r2SCAN+rVV10 on rescaled rev-vdW-DF2 geometries gives near-surface outward diffusion of atomic O in the Si-terminated ZrSi2(021) slab (axes c < a < b, 1.6 O atoms/nm², from its most stable site 2.58 to 5.16 Å deep to that up to 2.58 Å deep) (remark: not checked against measurements; not the effective barrier, as the route passes a lower minimum that would trap the atom) an energy of the saddle point relative to the starting site (without zero-point energy) of 0.75 eV.
PBEsol gives perovskite BaTiO3 with 4 Na for Ba and 4 Nb for Ti in 8 formula units (one quasi-random cell, stress-free, space group Cc, pseudocubic axes a ≤ b ≤ c) (remark: not checked against measurements) a lattice constant a of 3.956 Å, a lattice constant b of 3.987 Å, a lattice constant c of 3.987 Å, a volume per formula unit of 62.88 Å³, a mean bond angle at the anions that join octahedra of 172.3 degrees and a largest deviation of a cell angle from 90° of 0.3 degrees.
LAK on r2SCAN geometries gives AlP (F-43m) with Ge on 1.56% of the Al sites (3.8×10²⁰ cm⁻³) (periodic array of neutral dopants, at the undoped r2SCAN lattice, no spin-orbit coupling) (remark: not checked against measurements; dopant states pin the Fermi level, so the carrier count is an estimate) a magnetic moment per dopant of 0.48 μB, a magnetic moment on Ge of 0.09 μB and a magnetic moment on Ge's neighbors of 0.10 μB.
ωB97M-V//r2SCAN+rVV10 gives the reaction Al* + 3 HCl(g) + NMe3(g) → Al vacancy holding 3 H + AlCl3(NMe3)(g) at a top Al atom (originally bonded to 3 O) on bare α-Al2O3(0001) (1.37 nm² cell) (remark: not checked against measurements) an overall reaction energy per atom removed of -3.21 eV.
r2SCAN molecular dynamics gives one impact of a neutral 35 eV Ar atom on freestanding monolayer h-BN (impinging along the normal, aimed 0.1 Å from the highest B, with the line 0.10 Å from an B atom and 1.38 Å from an N atom at the top, surface at 0 K, depths below the host's highest atom (above it negative)) (remark: one trajectory, not a mean) a kinetic energy of the projectile (at 1 fs) of 35.03 eV, a kinetic energy of the projectile (at 6 fs) of 34.89 eV, a kinetic energy of the projectile (at 11 fs) of 33.53 eV, a kinetic energy of the projectile (at 16.3 fs) of 26.80 eV, a kinetic energy of the projectile (at 21.1 fs) of 10.71 eV and a kinetic energy of the projectile (at 24.5 fs) of 3.60 eV.
r2SCAN+rVV10//rev-vdW-DF2 predicts that the elementary step (CH3)2NNH2* → CH3N(CH2)NH2* + H* on N(CH3)2-covered Mo(110) with 4.5 preadsorbed N(CH3)2 per nm² (surface cell area 1.12 nm²) (remark: the same calculation in rev-vdW-DF2 missed its lab check on clean surfaces' barriers; the barrier may be too high, as the path starts above the reactants' lowest state; the layer rearranges into a higher form than its reference, and a lower one may exist) has an energy of the transition state relative to the gas-phase reactant of 0.26 eV and an energy of the transition state less that on the clean surface, both relative to the gas of 1.71 eV.
optB88-vdW//rev-vdW-DF2 gives Si3H8 adsorbed on the Si-terminated Mo3Si(110) surface pre-covered by 14.8 F nm⁻² (surface cell area 1.35 nm²) (remark: the same calculation in rev-vdW-DF2 missed its lab check on clean surfaces; the surface itself rearranges; the layer rearranges into a lower form than its reference; it may split as it lands; may include a further rebuilding of the surface; it binds differently on the clean surface) a change in adsorption energy from the clean surface (positive if weaker) of 1.38 eV.
G0W0@ωB97X-D3(BJ)//ωB97X-D3(BJ) predicts that gaseous In(OiPr)3 (name: triisopropoxoindium) (remark: not checked against measurements) has a binding energy of occupied level 2 (counted from the highest, with levels of like energy grouped) of 10.0 eV, a binding energy of occupied level 3 (counted from the highest, with levels of like energy grouped) of 10.2 eV, a binding energy of occupied level 4 (counted from the highest, with levels of like energy grouped) of 10.9 eV, a binding energy of occupied level 5 (counted from the highest, with levels of like energy grouped) of 12.5 eV, a binding energy of occupied level 6 (counted from the highest, with levels of like energy grouped) of 12.7 eV and a binding energy of occupied level 7 (counted from the highest, with levels of like energy grouped) of 13.0 eV.
PW6B95-D3(BJ)//ωB97X-D3(BJ) gives the reactant complex of the gas-phase silylation Ru(CH2CHCH2)2(cod) + Si2H6 → Ru(CH2CHCH2)(SiH3)(cod) + SiH3CH2CHCH2 (singlet; cod: 1,5-cyclooctadiene) (remark: not checked against measurements) an enthalpy at 298 K relative to the separated reactants of 33.9 kJ/mol.
harmonic transition-state theory on r2SCAN+rVV10//rev-vdW-DF2 gives the surface reaction Si3H8* → SiH3SiH2SiH2* + H* over CoSi(100) (Co/Si termination) at an iPr-dad coverage of 0.6 per nm² (1.56 nm² cell, iPr-dad: 1,4-diisopropyl-1,4-diazabutadiene) (remark: the same calculation in rev-vdW-DF2 missed its lab check on clean surfaces' barriers; the slab's lower magnetic state isn't used) a log10 of the reaction probability per collision from the gas (300 °C, if the layer doesn't block it) of 0.0.
HSE06 gives Si on Ga's site with added H near the interface of Si3N4 on the polar faces of GaN (3.3 Å from the Si3N4/Ga-face GaN(0001) interface (interface 1), on the GaN side) (remark: one site in one model; the passivant doesn't stay bonded at the defect; not checked against measurements) a passivation reaction energy (negative if exothermic) exchanging atoms with H2 molecules (Fermi level at mid-gap of GaN) of 0.53 eV.
r²SCAN predicts that a phosphorus interstitial (P_{i}) in TiSi2 (titanium disilicide) (Fddd, #70) (alternative low-energy site, P kicks out a host Si atom and occupies its site, coordinated by 5 Ti and 6 Si, 0.00 Å from the nearest ideal Si position, with host Si displaced off-lattice) (remark: not checked against measurements; the lowest interstitial has a host atom off its site, which may take a high barrier to reach) has a relative energy (above r2SCAN's most stable site, which has P next to 5 Ti and 9 Si, host Si displaced off the lattice sites; without zero-point energy) of 0.00 eV.
G0W0@r2SCAN + r2SCAN relaxation energies gives boron replacing selenium (B_{Se}) in Zn4SeS3 (P-43m, #215) (ordered alloy) (remark: a charge may not be stable; an unsure finite-size correction; the host's gap may be too narrow; not converged with the cell's size; not checked against measurements) a transition level above valence band (+5/+3) of 0.07 eV.
ωB97X-D3(BJ) predicts that gaseous Sc(CH3)2Cl has a dipole moment of 1.92 D.
r2SCAN+rVV10 predicts that Sr-site co-substituted SrHfO3 perovskite (1 La + 1 Li, 8-f.u. cell) (lowest-energy configuration found, zero stress, space group Pm) (remark: not checked against measurements) has a calculated band gap of 4.8 eV.
r²SCAN predicts that a cadmium–sulfur defect pair (Cd_{Ga}–S_{N}) in hexagonal gallium mononitride (charge 0, Cs symmetry, local vibrational mode: the highest of 3, in a phonon gap) (remark: its lab check passed, but had no case like this) has a harmonic wavenumber of 428 cm-1 and a harmonic wavenumber (³⁴S in place of ³²S at the defect's S) of 418 cm-1.
PBEsol predicts that manganese replacing indium (Mn_{In}) in bixbyite diindium trioxide (Ia-3, #206) (site In (C2), q = +2, 2 unpaired spins) has a distance from Mn to O (the 4 nearest O) of 1.84 Å, a stretching force constant between Mn and O (the 4 nearest O) of 5.7 eV/Å², a distance from Mn to O (the 5th to 6th nearest O) of 2.10 Å and a stretching force constant between Mn and O (the 5th to 6th nearest O) of 0.2 eV/Å².
r²SCAN gives Ta interstitial in a-SiO2 (net charge +1, mean of per-cell minimum-energy sites) (remark: a learned potential made the glass) a Bader charge of Ta of 2.20 e and a net spin moment of 0.5 μB.
transition-state theory with Eckart tunneling on ωB97M-V//ωB97X-D3(BJ) gives the gas-phase protolysis Ti(CH3)2Cp2 + N2H4 → Ti(NH2NH)(CH3)2Cp + CpH (remark: this method missed its lab check on rates) a log10 of the rate constant in cm³ molecule⁻¹ s⁻¹ (100 °C, high-pressure limit) of -27.1, a log10 of the rate constant in cm³ molecule⁻¹ s⁻¹ (200 °C, high-pressure limit) of -24.4, a log10 of the rate constant in cm³ molecule⁻¹ s⁻¹ (300 °C, high-pressure limit) of -22.6 and a log10 of the rate constant in cm³ molecule⁻¹ s⁻¹ (400 °C, high-pressure limit) of -21.2.
r2SCAN on PBEsol geometries predicts that amorphous solid Ta60Si15C25 (structure obtained by quenching the liquid) (remark: some light atoms bonded to each other; a learned potential made the glass) has a rough share of the projected density of states at the Fermi level (on Ta) of 92 %, a rough share of the projected density of states at the Fermi level (on Si) of 3 % and a rough share of the projected density of states at the Fermi level (on C) of 5 %.
binary-encounter-Bethe (BEB) theory on G0W0 levels//ωB97X-D3(BJ) gives gaseous C5Me5H (name: pentamethylcyclopentadiene) (remark: not checked against measurements) a total electron-impact ionization cross section at 50 eV of 26.2 Å², a total electron-impact ionization cross section at 70 eV of 27.5 Å², a total electron-impact ionization cross section at 100 eV of 26.5 Å², a total electron-impact ionization cross section at 200 eV of 20.7 Å², a total electron-impact ionization cross section at 500 eV of 12.0 Å² and a total electron-impact ionization cross section at 1000 eV of 7.25 Å².
HSE06 predicts that a vacancy of Y in cubic Y2O3 (Ia-3) (on the Y site with 6 O neighbours at a mean 2.28 Å, net spin 1 μB at charge 0 and 0 μB at charge -1) (remark: one charge is never the lowest (negative U)) has a mass-weighted displacement ΔQ between the charge states (0/-1) of 2.93 amu^½ Å and a largest displacement of an atom between the charge states (0/-1) of 0.14 Å.
r2SCAN+rVV10 predicts that a single Ir adatom at a close-packed step of Nb(110) (remark: the adatom is metastable, as it's lower once it enters or rearranges the surface; the program warned about an electronic state; the slab's magnetism may be an artefact) has an energy at the step's foot relative to the terrace of -0.724 eV.
r²SCAN gives Mn dopant on the Si lattice site at the Shockley partial with 30° between its line and Burgers vector in Si (elemental silicon) (Fd-3m, #227) (Burgers vector 1/6⟨112⟩, line along ⟨110⟩, glide plane (111), core structure: glide set, with its core atoms paired along the line, one defect per 15.4 Å of line) a distance from Mn to its nearest atom (in the bulk, charge 0) of 2.41 Å, a Löwdin charge of Mn (in the bulk, charge 0) of 0.85 e, a Hirshfeld moment of Mn (in the bulk, charge 0) of 3.49 μB and a relaxation volume (in the bulk, charge 0) of 2.8 Å³.